Computed values

Q: What does the study of adsorption in HSE06+D4 (starting from r2SCAN's structures) give for the (010) surface of LaYO$_2$(O$_2$) (Cm, monoclinic)?
A: The HSE06+D4 adsorption energy of fluorine is -0.081 eV.

Task: estimate the the study of adsorption in HSE06+D4 (starting from r2SCAN's structures) result for A-type lanthana (01$\bar{1}$1).
Answer: HSE06+D4 adsorption energy of fluorine 0.479 eV

Q: What does the study of adsorption in HSE06+D4 (starting from r2SCAN's structures) give for Sc$_2$In$_4$O$_9$ (01$\bar{1}$2) (P$\bar{3}$c1, trigonal)?
A: The HSE06+D4 adsorption energy of fluorine is 1.117 eV.

Task: estimate the the study of adsorption in HSE06+D4 (starting from r2SCAN's structures) result for rock-salt quicklime (100).
Answer: HSE06+D4 adsorption energy of fluorine 1.119 eV

Q: What does the study of adsorption in HSE06+D4 (starting from r2SCAN's structures) give for Ba$_4$Zr$_3$O$_{10}$ (001) (I4/mmm, tetragonal)?
A: The HSE06+D4 adsorption energy of fluorine is 0.861 eV.

Task: estimate the the study of adsorption in HSE06+D4 (starting from r2SCAN's structures) result for Sc$_3$Al$_5$O$_{12}$ (110) (Ia$\bar{3}$d, cubic).
Answer: HSE06+D4 adsorption energy of fluorine -0.694 eV

Task: estimate the the study of adsorption in HSE06+D4 (starting from r2SCAN's structures) result for LuZnGaO$_4$ (100) (C2/m, monoclinic).
Answer: HSE06+D4 adsorption energy of fluorine 2.227 eV

Task: estimate the the study of adsorption in HSE06+D4 (starting from r2SCAN's structures) result for ordered Sr$_{0.5}$Ca$_{0.5}$O$_2$ (10$\bar{1}$) (C2, monoclinic).
Answer: HSE06+D4 adsorption energy of fluorine 0.711 eV